DFT results

We ran SCAN+rVV10 on ordered LiIn0.5Ga0.5Se2 (I-4, No. 82) and found that its volume is 24.3 Å³ per atom.